reaction Ru(EtCp)2* + H* → Ru(EtCp)* + EtCpH* on Ru(10-11), EtCpH: 1-ethylcyclopentadiene; harmonic transition-state theory on RPBE//rev-vdW-DF2 (remark: the path may rise further; only an estimate, as no saddle converged); log10(kf/s⁻¹) at 200 °C, per site at unit coverages: -6.4; log10(kf/s⁻¹) at 300 °C, per site at unit coverages: -3.0; log10(kf/s⁻¹) at 400 °C, per site at unit coverages: -0.6; common logarithm of the rate constant of the back reaction in s⁻¹ per site, at 300 °C and unit coverages: -16.7
the reaction CH3CH(CH3)OH* → CH3CH(CH3)O* + H* on Mo(110) precovered with 4.5 N(CH3)2 per nm², 1.12 nm² cell; harmonic transition-state theory on optB88-vdW//rev-vdW-DF2 (remark: the same calculation in rev-vdW-DF2 missed its lab check on clean surfaces' barriers; the layer rearranges into a higher form than its reference, and a lower one may exist; may be too fast, as any rise to the separated fragments isn't counted); log10 of the forward rate constant in s⁻¹ at 200 °C: 7.7; log10 of the forward rate constant in s⁻¹ at 300 °C: 8.2; log10 of the forward rate constant in s⁻¹ at 400 °C: 8.6
reaction Sc(MeCp)3* → Sc(MeCp)2* + (MeCp)* on Al/Sc-terminated Al3Sc(111) precovered with 2.0 (MeCp) per nm², in-plane cell area 2.03 nm²; harmonic transition-state theory on RPBE//rev-vdW-DF2 (remark: the surface itself rearranges; the barrier may be too high, as the path starts above the reactants' lowest state; the layer rearranges into a higher form than its reference, and a lower one may exist; no saddle, and the path may rise further; may be too fast, as any rise to the separated fragments isn't counted; the reactant is unbound in this method, so this means little); log10 of the forward rate constant in s⁻¹ at 200 °C: -0.8; log10 of the forward rate constant in s⁻¹ at 300 °C: 1.4; log10 of the forward rate constant in s⁻¹ at 400 °C: 3.0
dissociation of adsorbed AlClI₃ into AlI₃* and Cl* on Al-terminated NiAl(100); harmonic transition-state theory on rev-vdW-DF2 (remark: this method missed its lab check on barriers; an adsorbate has partly split); log10 of the forward rate constant in s⁻¹ at 200 °C: 10.5; log10 of the forward rate constant in s⁻¹ at 300 °C: 10.9; log10 of the forward rate constant in s⁻¹ at 400 °C: 11.1
reaction CH3C* → CH3* + C* on Al/Cu-terminated η2-CuAl(001) (axes b < c < a); harmonic transition-state theory on optB88-vdW//rev-vdW-DF2 (remark: the same calculation in rev-vdW-DF2 missed its lab check on barriers); log10 of the forward rate constant in s⁻¹ at 200 °C: -5.5; log10 of the forward rate constant in s⁻¹ at 300 °C: -2.3; log10 of the forward rate constant in s⁻¹ at 400 °C: 0.0; common logarithm of the rate constant of the back reaction in s⁻¹ per site, at 300 °C and unit coverages: -2.0
CH₃CH₂OH* → CH₂CH₂OH* + H* on Ir(111) precovered with 1.9 hfac nm⁻², 1.61 nm² cell, hfac: hexafluoroacetylacetonate; harmonic transition-state theory on optB88-vdW//rev-vdW-DF2 (remark: the same calculation in rev-vdW-DF2 missed its lab check on clean surfaces' barriers); log10 of the forward rate constant in s⁻¹ at 200 °C: 5.1; log10 of the forward rate constant in s⁻¹ at 300 °C: 6.4; log10 of the forward rate constant in s⁻¹ at 400 °C: 7.3; common logarithm of the rate constant of the back reaction in s⁻¹ per site, at 300 °C and unit coverages: 8.0
SiI₃CH₂CHCH₂(ads) → SiI₂CH₂CHCH₂(ads) + I(ads) on NiSi(010) (Ni/Si termination, b < a < c); harmonic transition-state theory on rev-vdW-DF2 (remark: this method missed its lab check on barriers); log10 of the forward rate constant in s⁻¹ at 200 °C: 10.9; log10 of the forward rate constant in s⁻¹ at 300 °C: 11.3; log10 of the forward rate constant in s⁻¹ at 400 °C: 11.5; common logarithm of the rate constant of the back reaction in s⁻¹ per site, at 300 °C and unit coverages: -3.0; log10 of the reactive uptake coefficient per gas-surface collision at T = 300 °C: 0.0
reaction AlH2(EtCp)* → AlH(EtCp)* + H* on Al/Ru-terminated RuAl(110); harmonic transition-state theory on optB88-vdW//rev-vdW-DF2 (remark: the same calculation in rev-vdW-DF2 missed its lab check on barriers; an adsorbate's ring lies on the surface, and has nearly left its metal); log10 of the forward rate constant in s⁻¹ at 200 °C: 12.2; log10 of the forward rate constant in s⁻¹ at 300 °C: 12.4; log10 of the forward rate constant in s⁻¹ at 400 °C: 12.5